## Li3FeN2 in #72, +1.8% shear strain between [001] and [100]
rSCAN results
density of states within about 0.4 eV of the Fermi energy: 0.390 states/eV per atom
spin polarization near the Fermi level: 45.00 %
largest atomic spin magnetic moment: 1.966 μB

## LiMnSeTe in #8
LAK results
density of states within about 0.4 eV of the Fermi energy: 0.155 states/eV per atom
largest atomic spin magnetic moment: 4.185 μB

## Co2Pt3Si10 in #139, at 1.5 GPa
r²SCAN results
density of states within about 0.4 eV of the Fermi energy: 0.160 states/eV per atom

## LaAl2B in #180, +2% uniaxial strain along [11-20], other dimensions held
GGA-PBE results
density of states within about 0.4 eV of the Fermi energy: 0.492 states/eV per atom
elastic strain energy: 3.087 meV per atom
tension-positive uniaxial stress: 2.646 GPa

## Ta3TiSi8 in C222, +2.4% uniaxial strain along [010]
LDA results
density of states within about 0.4 eV of the Fermi energy: 0.317 states/eV per atom

## CoNi3Si8 in #12, -0.75% biaxial strain in the (010) plane
GGA-PBE results
density of states within about 0.4 eV of the Fermi energy: 0.211 states/eV per atom
elastic strain energy: 1.381 meV per atom
average in-plane stress (tensile positive): -2.197 GPa

## HfZrNb2O8 in Pmm2, -0.5% biaxial strain in the (001) plane
r²SCAN results
remark: doubtful: the average over energy may be far from the value at the Fermi level itself, and can even change the other way
density of states within about 0.4 eV of the Fermi energy: 0.473 states/eV per atom

## Mo2CoNiP2 in #189, +1% biaxial strain in the (0001) plane, other dimensions held
GGA-PBE results
density of states within about 0.4 eV of the Fermi energy: 0.678 states/eV per atom
elastic strain energy: 4.171 meV per atom
average in-plane stress (tensile positive): 5.592 GPa

## NbW2MoSe8 in P3m1, -3.6% biaxial strain in the (0001) plane, other dimensions held
GFN1-xTB (tight binding) results
density of states within about 0.4 eV of the Fermi energy: 0.320 states/eV per atom
elastic strain energy: 27.21 meV per atom
average in-plane stress (tensile positive): -6.803 GPa

## Cu4BiAs3S4 in #6
GGA-PBEsol results
remark: doubtful: the average over energy may be far from the value at the Fermi level itself, and can even change the other way
density of states within about 0.4 eV of the Fermi energy: 0.131 states/eV per atom

## chromite (FeCr2O4)
GGA-PBE results
remark: doubtful
density of states within about 0.4 eV of the Fermi energy: 0.425 states/eV per atom
spin polarization near the Fermi level: 92.40 %

## ordered Zr0.5Ti0.5Ge in #59
GGA-PBEsol results
density of states within about 0.4 eV of the Fermi energy: 0.470 states/eV per atom

## TiMoN2 in #174, +3% biaxial strain in the (0001) plane
WC results
density of states within about 0.4 eV of the Fermi energy: 0.194 states/eV per atom

## HfZr4TiN6 in #8
GGA-PBEsol results
density of states within about 0.4 eV of the Fermi energy: 0.296 states/eV per atom

## Ge3As4 in P63/m
GGA-PBEsol results
remark: doubtful
density of states within about 0.4 eV of the Fermi energy: 0.271 states/eV per atom

## W2TaReS8 in #187, +2% uniaxial strain along [11-20], other dimensions held
PBE+D3(BJ) results
density of states within about 0.4 eV of the Fermi energy: 0.354 states/eV per atom
spin polarization near the Fermi level: 10.68 %
largest atomic spin magnetic moment: 0.355 μB
elastic strain energy: 4.085 meV per atom
tension-positive uniaxial stress: 3.542 GPa